Mg-Zr co-doped wurtzite AlN with 16.7% Mg and 16.7% Zr on the cation sites, (0001) film at -2% biaxial strain, one quasi-random Al32Mg8Zr8N48 cell by r2SCAN+rVV10 (remark: not checked against measurements) -> open-circuit longitudinal sound velocity along the c axis 9.12 km/s